Simulation summary

At the PBE0-D3(BJ)/SMD//B3LYP-D4 level, the Si-O bond-breaking reaction in wet etching of borosilicate glass (modeled as a Si(OH)3-OB(OH)2 cluster) by aqueous H2PO4⁻ (associative pathway, 3 additional explicit waters, etchant concentration 1 mol/L) (remark: this method missed its lab check; the change with temperature is unreliable) shows a decadic logarithm of the Eyring–Polanyi rate per bond in s⁻¹ at 80 °C with etchant at 1 mol dm⁻³ of 4.3 and a decadic logarithm of the Eyring–Polanyi rate per bond in s⁻¹ at 160 °C with etchant at 1 mol dm⁻³ of 3.9. At the r2SCAN level, Fe migration by the vacancy mechanism in Ta [Im-3m] (on Ta's site, paired with a vacancy of Ta) shows a QTAIM (Bader) net atomic charge of Fe at the saddle point of -0.35 e, a m_Fe at the TS of 2.60 μB, a saddle-point relaxation volume of -11.3 Å³ and a minimum Fe-Ta distance at the transition state of 2.72 Å. According to harmonic transition-state theory on rev-vdW-DF2, the reaction Ta(NH2)F5* → Ta(NH2)F4* + F* on N-terminated ε-TaN(10-11) (remark: this method missed its lab check on barriers) has a log10 of the reverse rate constant in s⁻¹ at 300 °C, per site at unit coverages of -2.0. At the r²SCAN on HSE06 geometries level, lithium replacing aluminum neighboring magnesium replacing aluminum in w-AlN (charge 0, spin 3/2, about Cs symmetry, nucleus: Al with 4 N at 1.86 to 1.89 Å, 1.86 Å from the atom with the most spin, mean of 2 alike) (remark: the isotropic part lacks core polarization) shows a ²⁷Al isotropic hyperfine coupling constant of -9.30 MHz and a ²⁷Al anisotropic hyperfine constant b (A∥ = a + 2b) of 0.34 MHz. At the PBEsol level, Er-substituted polar orthorhombic ZrO2 with Er on 6.25% of cation sites and 1.56% of the O sites vacant to compensate it ((111)-oriented film at -2% epitaxial strain, biaxial, one Zr30Er2O63 special quasirandom structure, uniform switching in which polar layers become spacers and vice versa) (remark: the same calculation in r2SCAN+rVV10 missed its lab check; real films switch at far lower fields) shows a forward intrinsic coercive field (maximum-slope estimate from the switching path) of 7.9 MV/cm and an intrinsic coercive field for backward switching, from the steepest slope of the energy path of 5.4 MV/cm. At the r2SCAN level, S bound to the Si vacancy in WSi2 [#139] (S with 5 W and 9 Si neighbors) (remark: not checked against measurements) shows a vacancy trapping energy of interstitial sulfur neglecting zero-point energy (positive when trapping is favorable) of 7.02 eV and a binding energy E_b between the vacancy and the S interstitial (zero-point vibrations included, positive if binding is favourable) of 7.05 eV. According to PBEsol, the band of the Si-O stretch of O bonded to Hf and Si (one mode per cell) at the reacting site before the step O-Hf(C5H5)(OH)2* + H2O → O-Hf(OH)3* + CpH (earlier: HfCp(NMe2)3 binds at O-H and loses NMe2 as HNMe2, then H2O replaces the grafted group's NMe2 with OH, releasing HNMe2 (twice)) on α-cristobalite SiO2(101) with 4.9 single silanols per nm² (1.6 nm² cell) (remark: such values missed their lab check in r2SCAN+rVV10) has a vibrational frequency in the harmonic approximation of 1041 cm-1. According to HSE06, C on Al's site next to Ga on Al's site in alpha-Al2O3 [R-3c] (charge +3, spin 1, about C1 symmetry, nucleus: O with 3 Al at 1.88 to 2.02 Å, with the most spin) has a p contribution to the site's PAW-sphere spin magnetisation of 0.631 electrons. At the r²SCAN+rVV10 level, a vacuum-separated HfO2 (210) slab containing 8 cation planes and constructed from the antipolar orthorhombic structure (space group Pbca) (orientation given for a 10.0 × 5.2 × 5.0 Å bulk cell, each surface carrying 6 adsorbed H2O per 73 Å²) (remark: not checked against measurements) shows a bond length averaged over cation layer 1 as counted from each of the two surfaces of 2.129 Å, a bond length averaged over cation layer 2 as counted from each of the two surfaces of 2.130 Å, a bond length averaged over cation layer 3 as counted from each of the two surfaces of 2.133 Å and a bond length averaged over cation layer 4 as counted from each of the two surfaces of 2.133 Å. At the r2SCAN level, Sc on Si's site in ZrSiO4 [I41/amd] (remark: this charge state isn't settled) shows a nearest-neighbour distance d_NN of Sc (neighbour: O), charge +3 of 1.89 Å, a Sc off-site displacement, q = +3 of 1.70 Å, a nearest-neighbour distance d_NN of Sc (neighbour: O), charge +2 of 1.90 Å, a Sc off-site displacement, q = +2 of 1.39 Å, a nearest-neighbour distance d_NN of Sc (neighbour: O), charge -1 of 1.89 Å and a Sc off-site displacement, q = -1 of 0.00 Å. According to transition-state theory on HSE06-D3(BJ)//r²SCAN+rVV10, the reaction GaCl3(g) → GaCl2* + Cl* (dissociative adsorption; GaCl2 goes to the Ge rest atom and Cl to the Ge adatom) at an adatom and the nearest rest atom (bare Ge and bare Ge) on clean Ge(111)-(2×2) with adatoms (lateral cell area of 1.66 nm²) (remark: r2SCAN+rVV10 missed its lab check on barriers) has a log10 of the rate constant in s⁻¹ from the adsorbed state at 300 °C of 9.5, a log10 of the rate constant in s⁻¹ from the adsorbed state at 400 °C of 9.9 and a log10 of the rate constant in s⁻¹ from the adsorbed state at 500 °C of 10.3. According to r2SCAN, a near-interface Si dangling bond with three Si back-bonds at Al2O3/Si(001) (0.9 Å into the Si from interface 1, the upper (001) face of Si against Al2O3, total charge +1, reaction: Si-H → bare Si + H in a nearby bond) (remark: one path at one site in one model; the products have a lower arrangement; only H's modes are counted; the same calculation in HSE06 missed its lab check) has a zero-point vibrational energy (ZPVE) correction to the forward barrier height, with H of -0.075 eV, a ZPE(TS) − ZPE(initial state), D isotope of -0.053 eV, a change in reverse barrier height due to zero-point energy, H case of -0.082 eV, a ZPE(transition state) − ZPE(final state) for deuterium of -0.058 eV, a zero-point energy contribution to ΔE of reaction, with hydrogen of 0.007 eV and a ZPE correction to the reaction energy (D) of 0.005 eV. According to r2SCAN, an O atom (bonded to 3 In and 1 Zn; 2.74 Å from the defect) at an O vacancy holding two H (charge 0; as two H on metals; the missing O was bonded to 3 In and 1 Ga; nearest metals Ga at 1.8 Å, In at 2.3 Å, In at 2.4 Å, In at 2.5 Å and In at 3.6 Å) in a-In–Ga–Zn–O with cation ratio In:Ga:Zn = 10:1:1 (remark: such values missed their lab check; a learned potential made the glass; includes a lasting rearrangement of the glass; the sign means little, as η is near 1) has a ¹⁷O QCC (C_Q) of -1.27 MHz and a quadrupolar asymmetry of 0.97. According to r²SCAN+rVV10, wz-AlN:Mg,Ge with 12.5% Mg and 12.5% Ge as percentages of all cation sites (zero pressure, single Al36Mg6Ge6N48 SQS realization, lowest switching path found with all atoms free to move independently, 48 f.u.) has a volume per cation at the transition state of 21.84 Å³, a c/a ratio in the transition-state geometry of 1.619 and a computed band-gap energy (at the transition state) of 2.82 eV. According to PBEsol ΔSCF on r²SCAN geometries, a W atom (bonded to 1 O at 2.04 Å and 10 W at 2.71 to 3.18 Å; bonded to the added O; 4.4 Å into the electrode from the electrode's other outer plane) at interstitial O (3.5 Å into the electrode from the electrode's outer plane) in a stack of monoclinic HfO2(010) sandwiched between W(110) electrodes with 5.6 additional O atoms/nm² (remark: atoms' shifts narrowly missed their lab check; one small model of the interface) has a W 4f core-level shift (CLS) referenced to the same atom in the defect-free cell of 0.17 eV, a W 4f core-level shift in the initial-state approximation, with respect to the same atom in the absence of the defect of 0.25 eV and a W 4f ΔBE, final-state part (with defect minus without, same atom) of -0.08 eV. At the LAK on r²SCAN geometries level, an O atom (bonded to 2 In and 2 Zn; 3.68 Å from the defect) at an O vacancy holding one H (charge -1; as H on metal; the missing O was bonded to 1 In and 3 Zn; nearest metals Zn at 1.9 Å, Zn at 2.0 Å, Zn at 2.1 Å, In at 2.6 Å and Zn at 3.1 Å) in In-Zn-O in the amorphous phase (In:Zn at. ratio 1:5) (remark: such values missed their lab check; a learned potential made the glass; metals trap two of the electrons, and in HSE06 such forms are almost never as stable as charge +1) shows a ¹⁷O QCC (C_Q) of -1.87 MHz. According to HISS, Co on Ti's site in rutile TiO2 [P42/mnm] (net spin 1 μB at charge 0 and 2 μB at charge -1, in a metastable form at charge -1) (remark: the same atoms are lower as another defect; a lower electronic state was found; depends on the cell's size; the host also self-traps holes; such values missed their lab check) has an E_abs for hole photoemission to the valence band from q = 0 (vertical) of 2.09 eV. According to transition-state theory on PBEsol, a Sb monomer at a close-packed step on Rh(100) (remark: the same calculation in r2SCAN+rVV10 missed its lab check on barriers) has a downhill hop rate across the step edge, per path, 25 °C of 3.5e-12 s⁻¹, a downhill hop rate across the step edge, per path, 100 °C of 2.2e-07 s⁻¹, a downhill hop rate across the step edge, per path, 250 °C of 0.065 s⁻¹ and a downhill hop rate across the step edge, per path, 400 °C of 70 s⁻¹. According to r²SCAN with semicore states, an In atom (bonded to 5 O at 2.05 to 2.18 Å) in In-Zn-O in the amorphous phase (In:Zn at. ratio 2:1) (pristine, quenched model 4) (remark: such values missed their lab check, which had only other elements; a learned potential made the glass) has a ¹¹⁵In C_Q of -150 MHz. At the r²SCAN+rVV10 level, anatase TiO2 with 1 Sc for Ti and 1 Sb for Ti in 16 formula units (lowest arrangement found, stress-free, space group Pm) (remark: not checked against measurements) shows a shortest unit-cell edge of 3.793 Å, a second-largest lattice parameter of 3.796 Å, a maximum lattice parameter of 9.627 Å, a V_f.u. of 34.65 Å³ and a max. displacement from ideal site of 0.13 Å. At the HSE06 on r²SCAN geometries level, an O atom (bonded to 2 In and 2 Zn; 3.53 Å from the defect) at an O vacancy with one H 2.3 Å away (charge +1; as H on metal; the missing O was bonded to 1 In, 1 Ga and 1 Zn; the metals nearest to the vacant site are In at 2.1 Å, Zn at 2.4 Å, Ga at 3.3 Å, In at 3.5 Å and Zn at 3.7 Å) in amorphous InGaZnO4 of low density (5.24 g/cm³) (remark: such values missed their lab check; a learned potential made the glass; includes a lasting rearrangement of the glass) shows a ¹⁷O QCC (C_Q) of -1.89 MHz. At the HSE06 level, near-interfacial interstitial C in a stack of nitrided SiO2 on the polar faces of 4H-SiC (1.2 Å into the amorphous SiO2 from interface 1, the Si face, (0001), of 4H-SiC against nitrided SiO2, bonded to 1 C + 1 H at charge +2, bonded to 1 C + 1 H + 2 Si at charge -2) (remark: one site in one model; one charge is only metastable; the defect moves or rebonds away from this site; this method missed its lab check) shows an E_t − E_v (0/-1), 4H-SiC of 3.16 eV, a 0/-1 defect level measured down from the conduction-band bottom of 4H-SiC of -0.02 eV, an ε(0/-1) − E_VBM, a-SiO2 of 5.71 eV and a conduction band minimum of amorphous SiO2 minus the (0/-1) charge transition level of 1.76 eV. At the HSE06 level, an O vacancy near the interface of Al2O3 on Ga-terminated GaAs(001) (1.3 Å into the amorphous Al2O3 from interface 2, the lower cation-terminated (001) face of GaAs against Al2O3, at a site bonded to 2 Al + 1 Ga) (remark: one site in one model) shows a M_tot (spin) for charge state +1 of 1 μB, a closest Al···Ga approach across the vacancy at charge state +1 of 3.22 Å and a maximum on-site spin moment from Hirshfeld partitioning, on Ga, charge state +1 of 0.48 μB. According to ωB97X-D3(BJ), the gas-phase ligand exchange WH2Cp2 + Al(N(CH3)2)3 → WH(N(CH3)2)Cp2 + AlH(N(CH3)2)2 has an entropy of reaction at 298 K and 1 bar of 15.6 J/(mol K) and a ΔZPE of reaction of -3.7 kJ/mol. At the rev-vdW-DF2 level, Hdmap adsorbed on Al/Cu-terminated θ-CuAl2(101) (Hdmap: 1-dimethylamino-2-propanol) shows a shortest O-Al distance (adsorbate O, surface Al) of 2.02 Å, a shortest N-Al distance (adsorbate N, surface Al) of 2.20 Å, a max. C-C bond length (adsorbate) of 1.52 Å, a length of the C–O bond in the adsorbed state of 1.46 Å and a length of the C–N bond in the adsorbed state of 1.48 Å. At the transition-state theory on RPBE//r²SCAN+rVV10 level, the reaction O-H* + InMe3 → O-InMe2* + CH4 (first ligand exchange) on 4H-SiC(0001), with one OH on each top Si atom (0.98 nm² cell) (remark: r2SCAN+rVV10 missed its lab check on barriers; on the hexagonally stacked one of this polytype's two terraces) shows a log10 of the number of barrier crossings per second per free site from the gas at 1 Torr and 100 °C of -15.8, a log10 of the number of barrier crossings per second per free site from the gas at 1 Torr and 200 °C of -12.6, a log10 of the number of barrier crossings per second per free site from the gas at 1 Torr and 300 °C of -10.5 and a log10 of the number of barrier crossings per second per free site from the gas at 1 Torr and 400 °C of -9.0. At the r2SCAN level, diffusion of the pair of substitutional S and a vacancy on Si sites along the coincidence interface of tetragonal MoSi2(110) with N-terminated TiN(111) (domain-matched at 4:9 surface unit cells, 0.1° twist, TiN carrying strains of 0.9% and 0.6%) (remark: this method missed its lab check; an idealized interface) shows a migration barrier along [-111] of 1.90 eV, an E_m in the plane, perpendicular to [-111] of 1.90 eV, a lowest-direction migration energy relative to bulk of 0.75 eV and a migration barrier in the easiest direction minus the bulk's, plus the segregation energy of -0.71 eV. According to harmonic transition-state theory on RPBE//rev-vdW-DF2, splitting of Hf(NH2)I4* into HfI4* + NH2* on the mixed hafnium/nitrogen-terminated HfN(100) surface has a log10 k_fwd (s⁻¹) at 200 °C of 1.3, a log10 k_fwd (s⁻¹) at 300 °C of 3.3, a log10 k_fwd (s⁻¹) at 400 °C of 4.7 and a log10 of the reverse rate constant in s⁻¹ at 300 °C, per site at unit coverages of 4.9. According to G0W0@ωB97X-D3(BJ)//ωB97X-D3(BJ), gaseous GeFI3 (name: fluorotriiodogermane) has a negative of the energy of occupied level 7 relative to vacuum, counted from the highest, degenerate levels grouped of 15.2 eV and a negative of the energy of occupied level 8 relative to vacuum, counted from the highest, degenerate levels grouped of 18.0 eV. According to HISS + one-dimensional multiphonon theory with HSE06 coupling, Cu on Si's site in Si2N2O [Cmc21] (net spin 1 μB at charge -2 and 0 μB at charge -3) (remark: the repulsion is overstated; depends on where the coupling is taken; such values missed their lab check badly, and real capture can be far faster) has a direct multiphonon electron capture cross-section at room temperature, charge state -2 of 1.1e-21 cm². At the PBEsol on HSE06 geometries level, an N vacancy with added F (charge 0; 0.4 Å into the GaN from the interface at the Ga face (0001) of GaN; nearest its centre are F at 0.0 Å, Ga at 1.9 Å and Ga at 2.0 Å) in a stack of Al2O3/GaN(0001) stack (remark: atoms' shifts narrowly missed their lab check; one small model of the interface; the glass has partly ordered) shows a defect-induced initial-state N 1s core-level shift for one atom 3.4 Å from the defect center of 0.32 eV, a defect-induced initial-state Al 2p core-level shift for one atom 3.5 Å from the defect center of 0.00 eV, a defect-induced initial-state N 1s core-level shift for one atom 3.5 Å from the defect center of 0.26 eV and a defect-induced initial-state O 1s core-level shift for one atom 3.6 Å from the defect center of 0.10 eV. According to HSE06, scandium replacing lanthanum neighboring a vacant lanthanum site in A-La2O3 (in the lowest-energy configuration along its migration path) (remark: a rival form or path lies close; not checked against measurements) has a ΔV_rel (q = -3, E_F = E_V) of 3.5 Å³ and a relaxation volume of the defect with charge -3, electron chemical potential at the CBM of 1.0 Å³.